First-principles data

| crystal | symmetry | method | result |
|---|---|---|---|
| CsBiBr4 | P4/nbm | hybrid DFT (HSE06) | calculated min. direct gap 2.28 eV |
| CdGeN2 | Pna2_1 | DFT (r2SCAN) | D_calc 6.74 g/cc; energy above the convex hull of competing phases -7 meV/atom; E_coh 3.74 eV/atom |
| CsKAs3 | Fmmm | hybrid DFT (HSE06) | calculated min. direct gap 0.88 eV |
| Hg2SnF6 | P-1 | rev-vdW-DF2 | D_calc 6.92 g/cc; energy above the convex hull of competing phases -65 meV/atom |
| ReO2N | Cmcm | hybrid DFT (HSE06) | calculated min. direct gap 2.06 eV; calculated SOC-corrected band gap 1.76 eV |
| PbBiO2I | I4mm | r2SCAN+rVV10 | V/N 22.1 A^3/atom |
| Cd5Te4I2 | P-4m2 | optB86b-vdW | D_calc 5.44 g/cc; energy above the convex hull of competing phases 9 meV/atom |
| CaPtSb | Pnma | DFT (r2SCAN) | solar absorptivity of a planar surface 53 %; plasmonic quality factor −ε_1/ε_2 at 555 nm 0.00; 555 nm reflectivity 35 %; luminous transmittance in daylight (10 nm film) 38 %; variation of reflectance R with polarisation at 555 nm 11 points |
| TiNbO3N | Imm2 | DFT (r2SCAN) | calculated band gap E_g 1.71 eV |
| Ta2B2O7(C2O4) | Cm | r2SCAN+rVV10 | D_calc 3.31 g/cc; energy above the convex hull of competing phases 173 meV/atom; E_coh 6.78 eV/atom |
| CaLaO(BO3) | P-62m | DD-r2SCANH with spin-orbit coupling | minimum direct energy gap less the fundamental gap with the dielectric-dependent hybrid DD-r²SCANH 0.00 eV |
| ReAlB | Cmcm | r2SCAN+rVV10 | ΔE_f -0.18 eV/atom |